Relaxed structures from a DFT study of the reaction O-Ta(NMe2)4* + H2 → O-TaH(NMe2)3* + HNMe2 (co-reactant's ligand exchange; following O-H* + Ta(NMe2)5 → O-Ta(NMe2)4* + HNMe2; the grafted Ta is bonded to one O of the surface) on α-cristobalite SiO2(101) with 4.9 single silanols per nm²

They can include metastable forms, forms that only their symmetry keeps from distorting, and reference structures, such as a clean host or a free molecule. Many lattices were held, and may come from another functional. Learned potentials proposed many of the starting structures, and made any amorphous part.

A slab (8 C, 41 H, 4 N, 64 O, 32 Si and 1 Ta atoms), relaxed in r2SCAN+rVV10 with the first 40 atoms held:
150
Lattice="12.8567 0 0 -2.0524 12.6918 0 0 0 27.5" pbc="T T F"
H 7.08 2.814 6
H 3.353 5.987 6
H -0.375 9.16 6
H 8.755 12.333 6
H 1.73 0.184 6.474
H 10.859 3.357 6.474
H 7.132 6.53 6.474
H 3.405 9.703 6.474
O 5.86 1.102 7.332
O 2.133 4.275 7.332
O 11.262 7.448 7.332
O 7.535 10.621 7.332
Si 6.589 2.542 7.355
Si 2.862 5.715 7.355
Si -0.866 8.888 7.355
Si 8.264 12.061 7.355
Si 2.254 0.294 7.843
O 9.266 0.518 7.774
Si 11.383 3.467 7.843
O 5.539 3.691 7.774
Si 7.656 6.64 7.843
O 1.812 6.864 7.774
Si 3.929 9.813 7.843
O 10.942 10.037 7.774
O 0 2.816 7.898
O 9.129 5.989 7.898
O 5.402 9.162 7.898
O 1.675 12.335 7.898
Si 5.232 0.017 8.345
O 2.383 1.84 8.29
Si 1.505 3.19 8.345
O 11.512 5.013 8.29
Si 10.634 6.363 8.345
O 7.785 8.186 8.29
Si 6.907 9.536 8.345
O 4.058 11.358 8.29
O 7.806 2.577 8.414
O 4.078 5.75 8.414
O 0.351 8.923 8.414
O 9.48 12.096 8.414
Si 9.106 1.719 8.849
Si 10.78 11.24 8.849
O 10.408 2.676 8.866
Si 5.377 4.892 8.859
O 6.682 5.845 8.868
Si 1.648 8.068 8.855
O 2.957 9.015 8.868
O -0.773 12.193 8.867
O 5.289 0.655 9.82
O 1.546 3.826 9.826
O 10.649 6.982 9.834
O 6.908 10.17 9.835
O 8.92 1.119 10.335
O 10.571 10.669 10.343
O 5.173 4.335 10.366
O 1.421 7.529 10.363
O 0.083 2.136 11.208
O 5.517 8.452 11.249
O 1.82 11.612 11.188
Si 4.63 0.354 11.255
Si 0.877 3.548 11.261
O 9.213 5.314 11.282
Si 9.999 6.732 11.288
Si 6.282 9.886 11.294
O 3.571 1.535 11.572
O -0.137 4.752 11.609
O 8.989 7.941 11.631
O 5.227 11.037 11.711
Si 9.4 1.312 11.866
Si 5.643 4.489 11.91
Si 1.926 7.682 11.894
Si 11.092 10.864 11.863
O 3.398 7.047 12.047
O -0.29 10.238 12.038
O 10.881 0.713 12.109
O 7.123 3.882 12.122
O 9.502 2.876 12.254
Si 1.244 10.631 12.35
O -1.633 12.426 12.264
O 5.776 0.389 12.387
Si 12.423 1.102 12.351
O 2.033 3.526 12.396
Si 8.669 4.254 12.387
O 5.731 6.037 12.37
O 11.175 6.739 12.398
Si 4.931 7.438 12.374
O 2.056 9.229 12.366
O 7.456 9.892 12.406
Si 3.348 2.641 12.731
O 8.371 0.505 12.807
O 4.615 3.645 12.841
Si -0.369 5.869 12.76
Si 8.804 9.073 12.783
O 10.058 10.091 12.832
Si 5.025 12.209 12.829
O 0.9 6.87 12.851
O -0.223 1.807 13.813
O 5.14 8.107 13.845
O 1.39 11.436 13.755
O 8.832 4.874 13.882
H 5.084 9.069 13.917
H 3.253 0.918 14.128
O 3.025 1.862 14.13
H 0.683 1.765 14.153
H -0.447 4.199 14.243
O -0.693 5.13 14.175
H 9.731 5.074 14.176
O 8.701 8.413 14.257
O 4.795 11.596 14.284
H 8.014 7.753 14.403
H 2.059 11.185 14.436
H 6.935 2.48 14.569
H 7.122 11.989 14.822
H 8.193 1.361 15.124
H 2.104 8.964 15.235
H 7.783 10.431 15.346
H 7.051 5.993 15.444
C 7.349 1.969 15.45
H 6.492 6.481 15.53
H 3.808 9.017 15.704
C 7.384 11.392 15.694
H 4.758 2.548 15.914
C 2.804 9.325 16.003
N 6.332 1.157 16.103
H 7.724 2.739 16.139
H 0.614 10.841 16.08
N 2.72 10.774 16.161
H 8.192 11.91 16.233
Ta 4.405 11.896 16.265
N 6.244 11.193 16.583
C 5.29 1.985 16.689
C 1.435 11.174 16.725
H 1.372 12.261 16.808
H 2.558 8.808 16.942
H 4.568 1.374 17.233
H 5.728 2.704 17.397
H 7.116 9.469 17.419
C 6.668 10.42 17.74
H 1.274 10.743 17.721
H 7.436 10.959 18.316
N 4.095 12.011 18.272
H 7.316 1.069 18.439
H 5.832 10.197 18.401
H 3.083 10.194 18.616
C 6.846 0.315 19.072
C 3.486 11.045 19.163
H 5.579 12.54 19.685
H 6.154 0.82 19.764
H 2.675 11.496 19.758
H 4.222 10.656 19.886

A slab (8 C, 41 H, 4 N, 64 O, 32 Si and 1 Ta atoms), relaxed in r2SCAN+rVV10 with the first 40 atoms held:
150
Lattice="12.8567 0 0 -2.0524 12.6918 0 0 0 27.5" pbc="T T F"
H 7.08 2.814 6
H 3.353 5.987 6
H -0.375 9.16 6
H 8.755 12.333 6
H 1.73 0.184 6.474
H 10.859 3.357 6.474
H 7.132 6.53 6.474
H 3.405 9.703 6.474
O 5.86 1.102 7.332
O 2.133 4.275 7.332
O 11.262 7.448 7.332
O 7.535 10.621 7.332
Si 6.589 2.542 7.355
Si 2.862 5.715 7.355
Si -0.866 8.888 7.355
Si 8.264 12.061 7.355
Si 2.254 0.294 7.843
O 9.266 0.518 7.774
Si 11.383 3.467 7.843
O 5.539 3.691 7.774
Si 7.656 6.64 7.843
O 1.812 6.864 7.774
Si 3.929 9.813 7.843
O 10.942 10.037 7.774
O 0 2.816 7.898
O 9.129 5.989 7.898
O 5.402 9.162 7.898
O 1.675 12.335 7.898
Si 5.232 0.017 8.345
O 2.383 1.84 8.29
Si 1.505 3.19 8.345
O 11.512 5.013 8.29
Si 10.634 6.363 8.345
O 7.785 8.186 8.29
Si 6.907 9.536 8.345
O 4.058 11.358 8.29
O 7.806 2.577 8.414
O 4.078 5.75 8.414
O 0.351 8.923 8.414
O 9.48 12.096 8.414
Si 9.106 1.72 8.85
Si 10.776 11.24 8.848
O 10.407 2.678 8.865
Si 5.375 4.887 8.852
O 6.679 5.844 8.868
Si 1.656 8.068 8.86
O 2.956 9.024 8.864
O -0.774 12.191 8.867
O 5.287 0.683 9.807
O 1.531 3.829 9.828
O 10.639 6.989 9.835
O 6.902 10.165 9.832
O 8.935 1.13 10.344
O 5.158 4.265 10.327
O 10.539 10.671 10.341
O 1.505 7.53 10.382
O 1.76 11.686 11.146
Si 4.594 0.413 11.23
O 0.04 2.198 11.245
Si 0.862 3.596 11.273
O 9.171 5.377 11.309
Si 9.979 6.78 11.292
O 5.484 8.527 11.332
Si 6.258 9.947 11.294
O 3.549 1.605 11.541
O -0.121 4.829 11.616
O 8.985 8.014 11.617
O 5.233 11.15 11.63
Si 9.398 1.365 11.876
Si 5.643 4.473 11.858
Si 1.958 7.757 11.927
Si 11.071 10.889 11.852
O -0.316 10.253 12.005
O 7.115 3.849 12.082
O 10.864 0.745 12.164
O 9.522 2.935 12.23
O 5.761 6.042 12.185
O 3.418 7.15 12.244
O -1.648 12.457 12.224
O 2.054 9.325 12.325
Si 1.205 10.701 12.312
O 5.735 0.441 12.372
Si 12.413 1.132 12.372
O 2.015 3.568 12.411
Si 8.638 4.282 12.385
O 11.155 6.789 12.405
Si 5 7.439 12.443
O 7.452 10.009 12.389
Si 3.339 2.687 12.727
O 8.336 0.597 12.822
O 4.602 3.694 12.83
Si -0.366 5.95 12.763
Si 8.773 9.144 12.762
Si 5.005 12.283 12.77
O 0.881 6.977 12.855
O 10.052 10.132 12.856
O 1.334 11.537 13.699
O -0.197 1.787 13.85
O 8.739 4.875 13.893
O 5.478 7.903 13.914
H 3.248 0.933 14.089
H 0.724 1.776 14.149
O 3.043 1.884 14.118
O -0.654 5.231 14.195
H 9.61 5.153 14.201
O 8.556 8.484 14.229
O 4.781 11.619 14.21
H -0.401 4.305 14.277
H 7.737 7.97 14.305
H 1.878 11.159 14.448
H 4.994 8.528 14.535
H 7.182 1.242 14.797
H 2.612 8.559 15.001
H 6.633 10.241 14.952
H 0.947 9.171 15.111
H 7.096 12.548 15.118
H 5.663 2.04 15.252
C 6.561 1.536 15.637
C 1.914 9.103 15.63
H 4.56 9.292 15.581
H 8.503 11.562 15.582
N 2.416 10.444 15.94
N 6.611 10.642 15.891
C 7.478 11.84 15.853
Ta 4.344 11.098 16.058
H 7.124 2.277 16.221
H 0.424 11.079 16.246
N 6.207 0.395 16.481
H 1.742 8.52 16.547
H 8.18 9.356 16.5
C 1.403 11.149 16.737
H 6.528 8.739 16.774
C 7.165 9.623 16.804
H 1.648 12.205 16.843
H 7.486 12.308 16.839
H 4.723 1.552 17.431
C 5.593 0.93 17.691
H 1.31 10.705 17.739
H 7.177 10.019 17.817
H 3.321 9.026 17.961
N 4.545 10.741 18.03
H 6.295 1.579 18.235
H 5.263 0.133 18.355
H 5.84 12.324 18.519
C 3.952 9.573 18.662
H 4.73 8.881 19.019
C 5.365 11.459 18.984
H 6.148 10.817 19.415
H 3.347 9.863 19.534
H 4.758 11.817 19.83

A slab (8 C, 41 H, 4 N, 64 O, 32 Si and 1 Ta atoms), relaxed in r2SCAN+rVV10 with the first 40 atoms held:
150
Lattice="12.8567 0 0 -2.0524 12.6918 0 0 0 27.5" pbc="T T F"
H 7.08 2.814 6
H 3.353 5.987 6
H -0.375 9.16 6
H 8.755 12.333 6
H 1.73 0.184 6.474
H 10.859 3.357 6.474
H 7.132 6.53 6.474
H 3.405 9.703 6.474
O 5.86 1.102 7.332
O 2.133 4.275 7.332
O 11.262 7.448 7.332
O 7.535 10.621 7.332
Si 6.589 2.542 7.355
Si 2.862 5.715 7.355
Si -0.866 8.888 7.355
Si 8.264 12.061 7.355
Si 2.254 0.294 7.843
O 9.266 0.518 7.774
Si 11.383 3.467 7.843
O 5.539 3.691 7.774
Si 7.656 6.64 7.843
O 1.812 6.864 7.774
Si 3.929 9.813 7.843
O 10.942 10.037 7.774
O 0 2.816 7.898
O 9.129 5.989 7.898
O 5.402 9.162 7.898
O 1.675 12.335 7.898
Si 5.232 0.017 8.345
O 2.383 1.84 8.29
Si 1.505 3.19 8.345
O 11.512 5.013 8.29
Si 10.634 6.363 8.345
O 7.785 8.186 8.29
Si 6.907 9.536 8.345
O 4.058 11.358 8.29
O 7.806 2.577 8.414
O 4.078 5.75 8.414
O 0.351 8.923 8.414
O 9.48 12.096 8.414
Si 9.107 1.72 8.85
O 10.408 2.678 8.864
Si 5.377 4.889 8.852
O 6.679 5.847 8.867
Si 1.653 8.068 8.859
O 2.956 9.021 8.866
Si 10.778 11.239 8.851
O -0.775 12.192 8.867
O 5.273 0.676 9.809
O 1.53 3.825 9.829
O 10.667 6.998 9.826
O 6.875 10.18 9.831
O 8.935 1.14 10.346
O 5.182 4.279 10.336
O 10.553 10.665 10.345
O 1.477 7.522 10.374
Si 4.59 0.409 11.239
O 0.057 2.171 11.244
O 9.172 5.354 11.233
O 1.76 11.678 11.181
Si 0.86 3.579 11.27
Si 9.981 6.758 11.26
O 5.475 8.526 11.304
Si 6.239 9.957 11.301
O 3.54 1.606 11.54
O -0.142 4.801 11.606
O 8.975 7.977 11.58
O 5.222 11.144 11.699
Si 9.391 1.368 11.882
Si 5.648 4.494 11.872
Si 1.932 7.732 11.918
Si 11.062 10.865 11.869
O -0.316 10.255 12.049
O 7.125 3.897 12.137
O 10.858 0.754 12.169
O 9.524 2.94 12.241
O 5.755 6.063 12.214
O 3.396 7.114 12.197
O 2.041 9.293 12.329
Si 1.214 10.683 12.346
O -1.675 12.431 12.255
O 5.733 0.466 12.37
Si 12.41 1.12 12.379
O 2.013 3.575 12.409
Si 8.667 4.301 12.365
O 11.131 6.763 12.399
Si 4.959 7.453 12.409
O 7.449 9.978 12.378
Si 3.337 2.693 12.721
Si 8.75 9.094 12.732
O 8.324 0.616 12.822
O 4.603 3.699 12.826
Si -0.389 5.92 12.752
O 0.863 6.94 12.849
O 10.036 10.073 12.843
Si 4.988 12.302 12.826
O 1.367 11.488 13.746
O -0.189 1.794 13.848
O 8.883 4.982 13.836
O 5.225 8.024 13.906
H 3.298 0.969 14.132
O 3.036 1.905 14.12
H 6.147 8.199 14.147
O 8.399 8.35 14.144
H 0.729 1.755 14.155
H 9.789 4.932 14.176
O -0.724 5.191 14.172
H 8.71 7.442 14.249
H -0.371 4.303 14.304
O 4.735 11.733 14.289
H 2.003 11.202 14.454
H 6.325 2.51 14.73
H 7.747 1.49 15.009
H 7.056 12.394 14.97
H 1.975 8.919 15.069
H 7.681 10.742 15.061
H 3.731 9.04 15.226
H 10.602 2.389 15.266
C 6.916 1.995 15.502
H 9.993 2.688 15.576
C 2.787 9.24 15.737
C 7.33 11.596 15.657
H 0.55 10.705 16.029
N 2.657 10.659 16.064
N 6.091 1.057 16.25
H 7.332 2.76 16.173
H 4.361 2.262 16.348
Ta 4.327 11.801 16.255
H 8.179 11.947 16.263
N 6.224 11.222 16.525
H 2.732 8.612 16.639
C 1.379 10.946 16.707
C 5.069 1.754 17.016
H 7.061 9.34 16.981
H 1.306 12.005 16.964
C 6.669 10.233 17.491
H 1.239 10.359 17.623
H 4.521 1.056 17.65
H 5.528 2.515 17.664
H 5.853 9.922 18.143
H 7.484 10.63 18.115
N 4.058 11.688 18.271
H 3.055 9.847 18.471
H 7.289 0.723 18.557
C 3.464 10.649 19.084
C 4.796 12.599 19.132
H 2.66 11.041 19.728
H 5.609 12.077 19.659
H 4.213 10.201 19.757
H 6.189 0.341 19.901

A slab (8 C, 41 H, 4 N, 64 O, 32 Si and 1 Ta atoms), relaxed in r2SCAN+rVV10 with the first 40 atoms held:
150
Lattice="12.8567 0 0 -2.0524 12.6918 0 0 0 27.5" pbc="T T F"
H 7.08 2.814 6
H 3.353 5.987 6
H -0.375 9.16 6
H 8.755 12.333 6
H 1.73 0.184 6.474
H 10.859 3.357 6.474
H 7.132 6.53 6.474
H 3.405 9.703 6.474
O 5.86 1.102 7.332
O 2.133 4.275 7.332
O 11.262 7.448 7.332
O 7.535 10.621 7.332
Si 6.589 2.542 7.355
Si 2.862 5.715 7.355
Si -0.866 8.888 7.355
Si 8.264 12.061 7.355
Si 2.254 0.294 7.843
O 9.266 0.518 7.774
Si 11.383 3.467 7.843
O 5.539 3.691 7.774
Si 7.656 6.64 7.843
O 1.812 6.864 7.774
Si 3.929 9.813 7.843
O 10.942 10.037 7.774
O 0 2.816 7.898
O 9.129 5.989 7.898
O 5.402 9.162 7.898
O 1.675 12.335 7.898
Si 5.232 0.017 8.345
O 2.383 1.84 8.29
Si 1.505 3.19 8.345
O 11.512 5.013 8.29
Si 10.634 6.363 8.345
O 7.785 8.186 8.29
Si 6.907 9.536 8.345
O 4.058 11.358 8.29
O 7.806 2.577 8.414
O 4.078 5.75 8.414
O 0.351 8.923 8.414
O 9.48 12.096 8.414
Si 9.106 1.72 8.852
O 10.408 2.677 8.865
Si 5.377 4.888 8.853
O 6.679 5.847 8.867
Si 1.652 8.069 8.861
O 2.958 9.018 8.865
Si 10.778 11.239 8.851
O -0.774 12.192 8.867
O 5.287 0.662 9.817
O 1.524 3.836 9.822
O 10.678 7 9.823
O 6.878 10.161 9.838
O 5.182 4.276 10.338
O 10.549 10.675 10.348
O 8.926 1.151 10.351
O 1.459 7.546 10.383
Si 4.6 0.396 11.246
O 0.048 2.177 11.23
O 9.139 5.372 11.205
Si 9.964 6.769 11.242
O 1.773 11.663 11.188
Si 0.844 3.589 11.256
O 5.446 8.538 11.334
Si 6.236 9.956 11.308
O 3.544 1.596 11.521
O 8.97 8.001 11.537
O -0.162 4.808 11.589
O 5.247 11.173 11.679
Si 9.378 1.389 11.888
Si 5.627 4.493 11.88
Si 1.899 7.747 11.934
Si 11.049 10.88 11.874
O -0.329 10.275 12.056
O 10.844 0.776 12.17
O 9.512 2.966 12.235
O 7.11 3.916 12.167
O 5.716 6.062 12.222
O 3.36 7.119 12.198
O -1.695 12.446 12.265
O 5.726 0.447 12.398
Si 12.396 1.141 12.379
O 2.005 3.586 12.385
Si 8.656 4.327 12.352
O 11.098 6.757 12.398
Si 4.921 7.453 12.424
O 2.008 9.301 12.377
O 7.438 9.964 12.396
Si 1.198 10.702 12.369
Si 3.311 2.68 12.699
Si -0.418 5.917 12.742
Si 8.75 9.085 12.723
O 8.312 0.653 12.84
O 4.582 3.682 12.824
O 0.827 6.943 12.85
O 10.023 10.081 12.842
Si 5.006 12.304 12.832
O 1.308 11.549 13.748
O -0.205 1.837 13.837
O 8.902 5.027 13.812
O 5.165 7.997 13.933
H 3.147 0.912 14.038
H 0.717 1.808 14.136
O 2.961 1.868 14.073
H 9.821 5.001 14.122
O 8.441 8.292 14.113
O -0.759 5.165 14.151
H 8.735 7.373 14.169
H 6.086 8.1 14.21
H -0.425 4.265 14.255
O 4.794 11.666 14.275
H 1.979 11.389 14.475
H 7.978 2.613 14.839
H 6.397 10.187 14.84
H 5.503 2.837 15.004
H 3.694 9.429 15.134
H 1.932 9.279 15.198
H 7.89 10.907 15.462
H 8.778 1.295 15.714
C 2.815 9.635 15.749
C 6.953 10.402 15.747
C 7.971 2.029 15.768
N 6.686 1.374 15.947
C 5.577 2.306 15.959
N 2.703 11.067 16.045
H 4.629 1.786 16.124
H 7.233 9.459 16.234
H 0.604 11.108 16.212
Ta 4.454 12.133 16.208
H 8.176 2.721 16.6
H 2.881 9.039 16.671
N 6.171 11.23 16.656
H 5.698 3.055 16.756
C 1.493 11.342 16.812
H 1.446 12.396 17.095
H 5.344 8.754 17.507
H 1.443 10.737 17.727
H 7.907 11.825 17.686
C 6.916 11.397 17.897
H 5.366 8.184 17.988
N 4.056 12.446 18.173
H 6.614 1.785 18.363
H 7.081 10.426 18.388
H 3.586 10.409 18.476
H 6.398 12.058 18.587
C 6.283 0.948 18.975
C 3.73 11.33 19.046
H 5.347 1.228 19.483
H 2.818 11.526 19.628
H 7.033 0.787 19.768
H 4.541 11.149 19.768

A slab (8 C, 41 H, 4 N, 64 O, 32 Si and 1 Ta atoms), relaxed in r2SCAN+rVV10 with the first 40 atoms held:
150
Lattice="12.8567 0 0 -2.0524 12.6918 0 0 0 27.5" pbc="T T F"
H 7.08 2.814 6
H 3.353 5.987 6
H -0.375 9.16 6
H 8.755 12.333 6
H 1.73 0.184 6.474
H 10.859 3.357 6.474
H 7.132 6.53 6.474
H 3.405 9.703 6.474
O 5.86 1.102 7.332
O 2.133 4.275 7.332
O 11.262 7.448 7.332
O 7.535 10.621 7.332
Si 6.589 2.542 7.355
Si 2.862 5.715 7.355
Si -0.866 8.888 7.355
Si 8.264 12.061 7.355
Si 2.254 0.294 7.843
O 9.266 0.518 7.774
Si 11.383 3.467 7.843
O 5.539 3.691 7.774
Si 7.656 6.64 7.843
O 1.812 6.864 7.774
Si 3.929 9.813 7.843
O 10.942 10.037 7.774
O 0 2.816 7.898
O 9.129 5.989 7.898
O 5.402 9.162 7.898
O 1.675 12.335 7.898
Si 5.232 0.017 8.345
O 2.383 1.84 8.29
Si 1.505 3.19 8.345
O 11.512 5.013 8.29
Si 10.634 6.363 8.345
O 7.785 8.186 8.29
Si 6.907 9.536 8.345
O 4.058 11.358 8.29
O 7.806 2.577 8.414
O 4.078 5.75 8.414
O 0.351 8.923 8.414
O 9.48 12.096 8.414
Si 9.106 1.72 8.851
O 10.408 2.677 8.865
Si 5.377 4.888 8.853
O 6.678 5.847 8.867
Si 1.652 8.069 8.862
O 2.958 9.017 8.865
Si 10.778 11.239 8.852
O -0.774 12.192 8.867
O 5.287 0.659 9.818
O 1.525 3.837 9.821
O 10.679 7 9.822
O 6.88 10.161 9.838
O 5.182 4.274 10.337
O 10.552 10.676 10.349
O 8.927 1.152 10.351
O 1.458 7.548 10.383
Si 4.601 0.395 11.248
O 0.051 2.175 11.23
O 9.138 5.374 11.204
Si 9.965 6.769 11.241
O 1.773 11.663 11.196
Si 0.845 3.588 11.256
O 5.445 8.54 11.332
Si 6.237 9.958 11.308
O 3.546 1.596 11.52
O 8.971 8.002 11.537
O -0.162 4.806 11.589
O 5.25 11.177 11.679
Si 9.379 1.392 11.887
Si 5.627 4.492 11.878
Si 1.899 7.747 11.934
Si 11.049 10.881 11.877
O -0.329 10.276 12.064
O 10.845 0.779 12.171
O 9.515 2.97 12.234
O 7.109 3.915 12.165
O 5.717 6.062 12.214
O 3.36 7.118 12.194
O -1.696 12.446 12.27
O 5.727 0.448 12.401
Si 12.397 1.142 12.38
O 2.006 3.586 12.385
Si 8.655 4.329 12.351
O 11.098 6.755 12.397
Si 4.921 7.453 12.419
O 2.008 9.299 12.382
O 7.437 9.963 12.398
Si 1.199 10.701 12.377
Si 3.311 2.679 12.699
Si -0.418 5.916 12.742
Si 8.75 9.084 12.723
O 8.313 0.659 12.841
O 4.583 3.681 12.824
O 10.021 10.081 12.843
Si 5.01 12.307 12.833
O 0.828 6.94 12.85
O -0.203 1.84 13.837
O 8.899 5.031 13.811
O 1.311 11.545 13.758
O 5.166 7.993 13.929
H 3.146 0.91 14.037
H 0.72 1.811 14.135
O 2.959 1.866 14.072
H 9.817 5.003 14.123
O 8.442 8.287 14.112
O -0.758 5.164 14.151
H 8.725 7.364 14.158
H 6.087 8.109 14.201
H -0.427 4.262 14.254
O 4.804 11.67 14.276
H 1.985 11.387 14.487
H 6.377 10.17 14.845
H 8.017 2.606 14.867
H 5.533 2.823 14.973
H 3.724 9.455 15.091
H 1.97 9.264 15.215
H 7.911 10.721 15.537
C 2.863 9.638 15.736
H 8.801 1.319 15.801
C 7.984 2.045 15.809
C 6.914 10.32 15.776
C 5.582 2.295 15.933
N 6.703 1.377 15.958
N 2.728 11.066 16.042
H 4.635 1.765 16.068
H 0.63 11.077 16.242
Ta 4.477 12.136 16.212
H 7.069 9.349 16.268
H 8.152 2.757 16.631
H 5.666 3.049 16.73
H 2.975 9.039 16.653
N 6.188 11.226 16.655
C 1.526 11.312 16.833
H 1.471 12.36 17.136
H 1.497 10.69 17.737
H 7.955 11.738 17.675
C 6.936 11.385 17.894
N 4.087 12.437 18.18
H 6.541 1.797 18.377
H 10.278 1.75 18.389
H 7.035 10.425 18.421
H 3.713 10.378 18.465
H 6.462 12.105 18.557
C 6.277 0.937 18.991
H 10.109 2.066 19.04
C 3.804 11.301 19.043
H 5.345 1.162 19.532
H 2.875 11.447 19.613
H 7.061 0.81 19.756
H 4.613 11.157 19.775

A slab (8 C, 41 H, 4 N, 64 O, 32 Si and 1 Ta atoms), relaxed in r2SCAN+rVV10 with the first 40 atoms held:
150
Lattice="12.8567 0 0 -2.0524 12.6918 0 0 0 27.5" pbc="T T F"
H 7.08 2.814 6
H 3.353 5.987 6
H -0.375 9.16 6
H 8.755 12.333 6
H 1.73 0.184 6.474
H 10.859 3.357 6.474
H 7.132 6.53 6.474
H 3.405 9.703 6.474
O 5.86 1.102 7.332
O 2.133 4.275 7.332
O 11.262 7.448 7.332
O 7.535 10.621 7.332
Si 6.589 2.542 7.355
Si 2.862 5.715 7.355
Si -0.866 8.888 7.355
Si 8.264 12.061 7.355
Si 2.254 0.294 7.843
O 9.266 0.518 7.774
Si 11.383 3.467 7.843
O 5.539 3.691 7.774
Si 7.656 6.64 7.843
O 1.812 6.864 7.774
Si 3.929 9.813 7.843
O 10.942 10.037 7.774
O 0 2.816 7.898
O 9.129 5.989 7.898
O 5.402 9.162 7.898
O 1.675 12.335 7.898
Si 5.232 0.017 8.345
O 2.383 1.84 8.29
Si 1.505 3.19 8.345
O 11.512 5.013 8.29
Si 10.634 6.363 8.345
O 7.785 8.186 8.29
Si 6.907 9.536 8.345
O 4.058 11.358 8.29
O 7.806 2.577 8.414
O 4.078 5.75 8.414
O 0.351 8.923 8.414
O 9.48 12.096 8.414
Si 9.106 1.72 8.852
O 10.408 2.678 8.865
Si 5.377 4.888 8.853
O 6.679 5.847 8.867
Si 1.652 8.069 8.862
O 2.958 9.017 8.866
Si 10.778 11.239 8.852
O -0.774 12.192 8.867
O 5.287 0.663 9.816
O 1.526 3.836 9.822
O 10.679 7 9.822
O 6.879 10.16 9.839
O 5.182 4.279 10.339
O 10.551 10.673 10.348
O 8.928 1.15 10.351
O 1.457 7.549 10.384
Si 4.601 0.395 11.245
O 0.049 2.176 11.23
O 9.141 5.371 11.204
Si 9.966 6.768 11.242
O 1.777 11.661 11.187
Si 0.847 3.587 11.258
O 5.45 8.536 11.338
Si 6.239 9.955 11.31
O 3.543 1.593 11.52
O 8.971 7.999 11.539
O -0.158 4.807 11.592
O 5.249 11.172 11.68
Si 9.38 1.389 11.887
Si 5.628 4.492 11.881
Si 1.9 7.749 11.934
Si 11.052 10.878 11.874
O -0.326 10.274 12.059
O 10.846 0.776 12.172
O 9.514 2.966 12.235
O 7.111 3.915 12.164
O 5.717 6.061 12.228
O 3.361 7.118 12.191
O -1.694 12.444 12.264
O 5.729 0.449 12.395
Si 12.399 1.139 12.378
O 2.007 3.582 12.387
Si 8.657 4.327 12.351
O 11.099 6.755 12.398
Si 4.92 7.452 12.425
O 2.012 9.301 12.382
O 7.442 9.964 12.396
Si 1.201 10.703 12.372
Si 3.313 2.675 12.7
Si -0.415 5.918 12.744
Si 8.753 9.084 12.724
O 8.315 0.653 12.839
O 4.584 3.678 12.825
O 10.025 10.08 12.842
Si 5.008 12.306 12.83
O 0.829 6.944 12.851
O 1.311 11.556 13.746
O -0.199 1.832 13.837
O 8.901 5.028 13.811
O 5.154 7.997 13.936
H 3.147 0.904 14.033
H 0.724 1.801 14.136
O 2.969 1.861 14.075
H 9.819 5.001 14.122
O 8.446 8.29 14.114
O -0.757 5.169 14.154
H 8.73 7.367 14.163
H 6.072 8.102 14.22
H -0.416 4.272 14.265
O 4.794 11.673 14.274
H 1.981 11.404 14.483
H 8.023 2.607 14.838
H 6.371 10.167 14.843
H 5.552 2.862 14.982
H 3.677 9.448 15.136
H 1.916 9.302 15.227
H 7.868 10.932 15.399
H 8.802 1.294 15.739
C 6.952 10.414 15.726
C 8 2.035 15.774
C 2.807 9.665 15.759
N 6.708 1.392 15.945
C 5.607 2.333 15.94
N 2.7 11.103 16.03
H 4.651 1.823 16.09
H 7.266 9.489 16.226
H 0.602 11.154 16.217
Ta 4.463 12.154 16.204
H 8.2 2.735 16.599
N 6.18 11.246 16.641
H 5.723 3.083 16.737
H 2.885 9.085 16.69
C 1.497 11.395 16.805
H 1.457 12.453 17.071
H 5.391 8.835 17.575
H 7.926 11.905 17.616
H 1.454 10.806 17.731
H 5.392 8.166 17.906
C 6.953 11.451 17.858
N 4.075 12.454 18.172
H 6.586 1.802 18.376
H 7.161 10.493 18.357
H 3.627 10.409 18.456
H 6.434 12.107 18.554
C 6.288 0.95 18.985
C 3.768 11.324 19.035
H 5.355 1.201 19.513
H 2.859 11.504 19.628
H 4.588 11.141 19.747
H 7.056 0.8 19.762
